Calculations on a surface Hf atom (bonded to 5 O and 2 F; 1.4 Å below the surface's top heavy atom; one of 4 alike) of fluorinated (001)-oriented m-HfO$_{2}$ slab with 7.6 bridge-bonded F atoms per nm² with r2SCAN+rVV10 (remark: one of several forms of this termination; the surface is metastable, as it has a lower form) yield a shortest bond length Hf-O of 1.96 Å, a longest bond length Hf-O of 2.29 Å, a shortest bond length Hf-F of 2.12 Å and a longest bond length Hf-F of 2.14 Å.

With r2SCAN+rVV10//rev-vdW-DF2, we obtain for NiAl(110) (Al/Ni termination) with a cyclopentadienyl adlayer (surface cell area 1.64 nm²) (remark: not checked against measurements) a mean formation energy per adsorbate (0.6 per nm², against CH4(g) and H2(g)) of 5.92 eV, a mean formation energy per adsorbate (1.2 per nm², against CH4(g) and H2(g)) of 5.96 eV, a mean formation energy per adsorbate (1.8 per nm², against CH4(g) and H2(g)) of 6.05 eV, a mean formation energy per adsorbate (2.4 per nm², against CH4(g) and H2(g)) of 6.13 eV, a mean formation energy per adsorbate (3.0 per nm², against CH4(g) and H2(g)) of 6.27 eV and a mean formation energy per adsorbate (4.3 per nm², against CH4(g) and H2(g)) of 6.42 eV.

Calculations on the aqueous cleavage of the Si-C bond of Si(OH)3-C≡CH (a cluster model of a low-k film, as made or after a plasma) by OH⁻ (3 further explicit waters, etchant at 1 mol/L, associative path) with DLPNO-CCSD(T)/CBS//B3LYP-D4 plus ωB97M-V/SMD solvation (remark: this method missed its lab check; the change with temperature is unreliable) yield a log10 of the Eyring rate per bond in s⁻¹ (80 °C, 1 mol/L of etchant) of 3.8.

With CCSD(T)//PBE0-D3(BJ), we obtain for the gas-phase reaction HfBr4 + H2O → HfBr3(OH) + HBr (remark: not checked against measurements; the barrier from the reactants' complex may be much higher) an activation enthalpy at 298 K (one step, from separated reactants) of 18.9 kJ/mol.